DFT-r2SCAN predicts that Cs₄Tl₂O [R-3m] has a formation energy of -0.60 eV per atom.
DFT-r2SCAN gives Zn₄BeS₅ [I-4m2] a formation energy of -1.01 eV per atom.